Calculated properties

crystal  symmetry  case  theory  remark  result
H-passivated Ge(110)  -  reaction H* + H* → H2(g) (recombinative desorption) at two bonded surface atoms (Ge-H and Ge-H), 1.36 nm² simulation cell  rev-vdW-DF2//r2SCAN+rVV10  not checked against measurements  E<sub>rxn</sub> to fully separated products 0.95 eV; reaction energy to the adsorbed products, before desorption 0.90 eV; energy required to desorb the gaseous product 0.05 eV
amorphous MoO<sub>3</sub> with 4.1 OH/nm² (model of the native oxide on Mo)  -  reaction Hf(NMe2)4 → Hf(NMe2)3* + NMe2* (Hf(NMe2)4 = tetrakis(dimethylamido)hafnium) at a full inhibitor layer of butanethiol (bound by BuSH + OH* → C4H9S* + H2O; 4.1 per nm²), less one molecule per cell,, 1.46 nm² periodic slab model  rev-vdW-DF2//r2SCAN+rVV10  not checked against measurements; in the adsorbed product the ligand only bridges to the surface; one patch of a glass that a learned potential made  reaction energy from the separated reactants to the adsorbed products -0.74 eV
amorphous In-Ga-Zn oxide (In:Ga:Zn = 2:1:2)  -  In atom (bonded to 5 O at 2.07 to 2.20 Å), defect-free, quenched sample 4  HSE06 on r2SCAN geometries  such values missed their lab check, which had only other elements; a learned potential made the glass  quadrupole coupling constant C_Q of ¹¹⁵In -148 MHz
[Sn(NH<sub>3</sub>)<sub>2</sub>(OH)(H<sub>2</sub>O)]+ in water  -  seesaw geometry, singlet state  B3LYP-D4/C-PCM with 12 explicit outer waters  -  ⟨r(Sn–NH₃)⟩ 2.354 Å; average Sn–OH bond length 2.106 Å; average Sn–O<sub>w</sub> bond distance 2.811 Å; number of hydrogen bonds donated to outer-sphere water molecules 4; number of H-bonds accepted from outer-shell waters 3
bare, unpassivated (001) surface of the C54 polymorph of TiSi<sub>2</sub>  -  Pt atom (bonded to 4 C, and to 2 Si of the surface) of intact adsorbed Pt(MeCp)Me3, adsorbed at a surface density of 0.64 × 10¹⁴ per cm²  RPBE ΔSCF on r2SCAN+rVV10 geometries  its lab check passed, but had no case like this; the thin slab distorts; the surface is metastable, as it has a lower form; partly dissociated, with a bond stretched by over 18%; its calibration, in a metal, may not carry over; at best metastable, as a reacted form is lower; less sure for a transition metal in a compound  binding energy of the Pt 4f7/2 photoemission line (zero at the Fermi level, calibrated using one measured line) 72.97 eV
amorphous phase of InGaZnO<sub>4</sub> (270 K/ps quench)  -  O atom (bonded to 1 In, 2 Ga and 1 Zn; 3.55 Å from the defect) at interstitial H (charge -1; as H on metal; nearest metals In at 1.8 Å, In at 2.8 Å, Zn at 3.1 Å, Ga at 3.1 Å and Zn at 3.3 Å)  HSE06 on r2SCAN geometries  such values missed their lab check; a learned potential made the glass; usually not the lowest form at this charge  ¹⁷O NMR quadrupolar coupling parameter C_Q -3.36 MHz
the gas-phase reaction Si2Cl6 + H2O → SiCl3(OH) + SiHCl3  -  -  transition-state theory on PBE0-D3(BJ)  not checked against measurements; the barrier from the reactants' complex may be much higher  log10(k<sub>obs</sub>/s⁻¹) under pseudo-first-order conditions, 100 Pa co-reactant, 200 °C -12.8; log10(k<sub>obs</sub>/s⁻¹) under pseudo-first-order conditions, 100 Pa co-reactant, 300 °C -10.1; log10(k<sub>obs</sub>/s⁻¹) under pseudo-first-order conditions, 100 Pa co-reactant, 400 °C -8.1
clean Cu(111)  -  reaction C4H10O3P* → C4H10O2P* + O* at a full inhibitor layer of butylphosphonic acid (bound by BuPO3H2 → PC4H10O3* + ½ H2; 5.4 per nm²), 1.48 nm² periodic slab model  r2SCAN+rVV10  other bonds change too  Bader atomic charge of the Cu atom taking part in the reaction, at the transition state 0.19 e; Bader atomic charge of the P atom taking part in the reaction, at the transition state 2.66 e; Bader atomic charge of the O atom taking part in the reaction, at the transition state -0.99 e
CH3C(O)CHC(CH2)O adsorbed on Rh(211)  -  -  rev-vdW-DF2  -  total net Bader charge summed over the adsorbate atoms -0.70 e; adsorption-induced work function change at a coverage of one adsorbate per 1.07 nm² -0.16 eV; highest adsorbate normal-mode frequency (harmonic approximation) 3071 1/cm
dimethylaminosilane (DMAS) adsorbed on a bare Pt(111) slab  -  coverage 0.94 per nm², reacted: split into SiC2H6N (on Pt) and 3 × H (on Pt), 3 Si-H bonds opened  rev-vdW-DF2  -  shortest bond from adsorbate Si to surface Pt 2.27 Å
OH-terminated amorphous HfO<sub>2</sub> (6.7 OH nm⁻²)  -  reaction [C6H5S]* + HfCl4 → Cl* + [C6H5S]HfCl3 at a full inhibitor layer of benzenethiol (bound by PhSH + OH* → C6H5S* + H2O; 4.2 per nm²), less one molecule per cell,, 1.19 nm² periodic slab model  optB88-vdW//r2SCAN+rVV10  not checked against measurements; in the adsorbed product the ligand only bridges to the surface; one patch of a glass that a learned potential made  reaction energy from the separated reactants to the adsorbed products -0.98 eV
α-cristobalite SiO<sub>2</sub>(101) slab with single (Q3) silanols at a coverage of 4.9 nm⁻²  -  N atom (in a molecule with no bond to the surface; bonded to 2 H and C; accepting an H bond from O, donating an H bond to O) of intact adsorbed BuNH2, adsorbed at a surface density of 0.61 × 10¹⁴ per cm²  r2SCAN on r2SCAN+rVV10 geometries  -  ground-state q<sub>Bader</sub>(N) -1.20 e; Bader charge of N with the core hole (hole charge included) -1.23 e; number of electrons gained by the adsorbate on core-hole formation from Bader analysis, which overestimates the charge transfer 0.14
TiO<sub>2</sub> in the rutile structure with La on 1 of the Ti sites and H on 1 of the interstitial sites in 16 formula units  -  configuration: lowest energy found, geometry: stress-free, space group: P1, axes: ideal rutile with a ≤ b, single domain, 0 K, fixed strain  PBEsol  the same calculation in r2SCAN+rVV10 missed its lab check; the rutile cell is partly reconstructed; the rutile cell can't hold a distortion that may lower it; the cell is polar, so this may be a frozen ferroelectric's response; undoped rutile TiO2 comes out much too soft  smallest principal value of the zero-frequency dielectric tensor 118; intermediate principal static dielectric constant 197; maximum principal static relative permittivity 337
tetragonal Pd<sub>5</sub>ZnP  P4/mmm, No. 123  single-crystalline, specularity parameter p = 0, average over crystal orientations  PBEsol + a Boltzmann size-effect model  not checked against measurements; its bulk resistivity comes from a calculation that missed its lab check  resistivity at 295 K for a film thickness of 5 nm 28.7 μΩ·cm; resistivity at 295 K for a film thickness of 10 nm 21.4 μΩ·cm; resistivity at 295 K for a film thickness of 20 nm 17.5 μΩ·cm; resistivity at 295 K for a film thickness of 50 nm 15.1 μΩ·cm
gaseous NbCl3⁻  -  quartet, anion of: niobium trichloride  PBE0-D3(BJ)//ωB97X-D3(BJ)  the doublet is spin-contaminated, so the true gap may differ much  relative electronic energy of the doublet state (quartet = 0) 0.55 eV
orthorhombic BaZn<sub>5</sub>  Cmcm, No. 63  r2SCAN-optimized geometry, lattice parameters a > b > c  r2SCAN  -  resistivity–mean free path product for transport along a, constant-λ approximation 25.0 ×10⁻¹⁶ Ω m²; b-axis ρ₀λ figure of merit in the constant-mean-free-path approximation 20.0 ×10⁻¹⁶ Ω m²; resistivity–mean free path product for transport along c, constant-λ approximation 15.3 ×10⁻¹⁶ Ω m²; ratio λ/⟨σ⟩ of mean free path to direction-averaged conductivity (constant λ) 19.3 ×10⁻¹⁶ Ω m²
dissociative electron capture by gaseous RuI(CO)<sub>3</sub> to form the RuI(CO)<sub>2</sub>⁻ anion and neutral CO  -  -  CCSD(T)//ωB97X-D3(BJ)  not checked against measurements  minimum energy thermochemically required for the reaction at 0 K -1.69 eV
amorphous In-Ga-Zn-O (In:Ga:Zn = 3:1:2)  -  O atom (bonded to 1 In and 3 Zn; 3.10 Å from the defect) at an O vacancy (charge 0; the missing O was bonded to 1 In, 1 Ga and 2 Zn; nearest metals Ga at 1.7 Å, In at 1.9 Å, Zn at 2.4 Å, Zn at 2.9 Å and Zn at 2.9 Å)  r2SCAN  not checked against measurements; a learned potential made the glass; includes a lasting rearrangement of the glass; with the core hole its sign may differ  initial-state O 1s binding energy relative to the average for oxygen in the defect-free film 0.26 eV; initial-state oxygen 1s core-electron binding energy minus that of the same atom without the defect 0.14 eV
gaseous AlH2(NHtBu)⁺  -  doublet, cation of: (tert-butylamido)dihydridoaluminium  ωB97X-D3(BJ)  -  net Hirshfeld charge on the Al atom 0.63 e; Hirshfeld charge of each terminal hydrogen attached directly to the central aluminum -0.11 e; Hirshfeld charge on the tert-butylamido ligand 0.60 e; Hirshfeld ρ<sub>s</sub>(Al) 0.04; integrated spin density per monoatomic H ligand of the central Al (Hirshfeld partitioning) 0.02; Hirshfeld spin population on the tert-butylamido ligand 0.92
Ne–Cl pair (neutral atoms, isolated)  -  lowest state found, referenced to the free atoms  scalar-relativistic CCSD(T)  not checked against measurements  interaction potential at an internuclear distance of 1 Å 37.05 eV; interaction potential at an internuclear distance of 1.1 Å 25.16 eV; interaction potential at an internuclear distance of 1.2 Å 17.77 eV; interaction potential at an internuclear distance of 1.3 Å 12.79 eV; interaction potential at an internuclear distance of 1.4 Å 9.168 eV; interaction potential at an internuclear distance of 1.5 Å 6.480 eV
an isolated pair of neutral Ga and Ir atoms  -  lowest electronic state found, relative to the separate atoms  scalar-relativistic r2SCAN  not checked against measurements; lacks spin-orbit coupling, which matters here  interaction potential at an internuclear distance of 1.6 Å 7.933 eV; interaction potential at an internuclear distance of 1.8 Å 0.281 eV; interaction potential at an internuclear distance of 2 Å -2.512 eV; interaction potential at an internuclear distance of 2.2 Å -3.313 eV
cubic Al<sub>2</sub>La  Fd-3m, No. 227  V_Al–V_La complex  r2SCAN  not checked against measurements  migration activation volume 3.4 Å^3; harmonic transition state theory (hTST) attempt frequency 11 THz; magnitude of the imaginary frequency at the saddle point 3.4 THz
solution-phase Si–Br scission by H<sub>3</sub>PO<sub>4</sub> (halogen-etched silicon model cluster Si(SiH<sub>3</sub>)<sub>3</sub>–Br, water as solvent)  -  associative attack at 1 molar etchant, with 3 more water molecules included explicitly  LC-ωPBE-D3(BJ)/SMD//B3LYP-D4  this method missed its lab check; no saddle was found, so a constrained structure stands in for it  G(TS2) − G(separated reactants) for the Si–Br bond-breaking step at 25 °C 53.5 kJ/mol
diffusion of the Co self-interstitial along the coincidence interface of B20 CoSi(001) with Ru(0001)  -  5:15 coincidence cell, rotation angle 11.6°, Ru strained by 2.5% and -1.4%  RPBE  the same calculation in r2SCAN missed its lab check; an idealized interface; the defect's lowest form includes an antisite, and might come apart; not relaxed in its magnetic state; the interface was relaxed in a higher electronic state  defect formation energy at the boundary minus that of the same defect in bulk CoSi -2.62 eV
interstitial B at the metastable form of the coincidence interface of Al-terminated θ-CuAl2(001) with N-terminated WC-type TaN(0001)  -  A = 1.08 nm² per solute, coincidence lattice of 3:15 surface meshes, azimuthal rotation 15°, TaN strained by 0.1% and -3.7%  PBEsol  not checked against measurements; an idealized interface, with no sites tried inside the TaN; the clean interface may be only metastable; a lower structure may exist  energy of the solute at its most stable segregation site minus that at an interstitial site in bulk CuAl<sub>2</sub> -0.51 eV
Si<sub>0.5</sub>Ge<sub>0.5</sub>(100)-(2×1) with one Cl per dimer atom, after F substitution of 1.6 Cl per nm²  -  in-plane supercell area: 1.23 nm2  r2SCAN+rVV10  from a provisional projection; one random arrangement of the alloy  ICOHP(F-Si), mean for added F bonded to 1 Si -8.29 eV; average F–Si ICOBI of added F atoms coordinated to 1 Si 0.68
breaking of the silicon–silicon bond in SiH(GeH<sub>3</sub>)<sub>2</sub>-SiH<sub>3</sub> (a molecular model of SiGe) by the HF<sub>2</sub>⁻ ion in water  -  associative attack at 1 molar etchant, with 3 more water molecules included explicitly  ωB97M-V/SMD//B3LYP-D4  this method missed its lab check; no saddle was found, so a constrained structure stands in for it  G<sub>rel</sub> of the second TS (Si–Si bond rupture, 25 °C, zero at the isolated reactants) 112.4 kJ/mol
N diffusing outward at the Ru(0001) surface  -  5.2 nitrogen adatoms per square nanometer (3 per cell), all left on the surface but the most weakly bound, which reaches its best buried site no deeper than 2.15 Å from its best site 2.15 to 4.3 Å down  r2SCAN+rVV10 on rescaled rev-vdW-DF2 geometries  not checked against measurements  zero-point-exclusive overall barrier height 1.38 eV
TiCl<sub>4</sub>* on Al-terminated Al<sub>3</sub>Ti(110)  -  -  rev-vdW-DF2  -  ΔE<sub>ZPE</sub> upon adsorption 0.01 eV; total net Bader charge summed over the adsorbate atoms -1.76 e; adsorption-induced work function change at a coverage of one adsorbate per 1.4 nm² 0.33 eV; highest adsorbate normal-mode frequency (harmonic approximation) 306 1/cm
GeH<sub>4</sub> + CH<sub>3</sub>OH → GeH<sub>3</sub>OCH<sub>3</sub> + H<sub>2</sub> protolysis transition state in the gas phase  -  on the singlet potential energy surface  ωB97X-D3(BJ)  -  bond-breaking Ge···H distance 1.93 Å; order of the breaking germanium-hydrogen bond from Mayer analysis 0.49; bond-breaking H···O distance 1.14 Å; order of the breaking hydrogen-oxygen bond from Mayer analysis 0.51; distance between the Ge and O atoms of the bond being made 2.01 Å; Mayer bond order of the incipient Ge···O bond 0.52
pseudomorphic V overlayer on fcc Co(111)  -  -  RPBE  the same calculation in r2SCAN+rVV10 missed its lab check on wetting; a layer relaxed to another structure in this method  first-monolayer subsurface energy relative to the surface overlayer, per atom (negative if burial is favoured) -0.31 eV
AlCl₃ adsorbate on a clean MgO(100) substrate  -  undissociated, 0.71 molecules/nm²  HSE06-D3//r2SCAN+rVV10  not checked against measurements; counts from the monomer, though the vapour can be largely dimers  adsorption energy E<sub>ads</sub> (negative = exothermic) -3.26 eV